formula  symmetry  method  remark  formation energy [eV per atom]
Pd4AgAu3Zn2  Amm2  PET-OMAD-S (machine-learned potential)  -  -0.31
Hf2TiCu4Si4  Immm  SOGGA11  doubtful: it includes the strain energy of another functional's geometry  -0.37
Rh5Pt4  I4/mmm  r2SCAN meta-GGA  -  -0.02
Cs2KRbIn4O4  P1  DFT-LDA  -  -1.36
CuNiO2  I4122  DFT-LDA  doubtful: it includes the strain energy of another functional's geometry  -0.93
Cs2InBiI6  R3  DFT (PBEsol)  -  -1.10
SrGe2P2  R-3m  BEEF-vdW  -  -0.43
Ag7Cu2  P-1  DFT (PBEsol)  -  0.06
TaWMo3  I4mm  r2SCAN+SOC  doubtful: it includes the strain energy of another functional's geometry  -0.12
SrPdP  Amm2  r2SCAN+SOC  -  -1.12
SrCaNi4F12  C2/m  BLYP  doubtful: it includes the strain energy of another functional's geometry  -2.68
TaVCo10Cu4  Cmmm  BEEF-vdW  doubtful: it includes the strain energy of another functional's geometry  0.06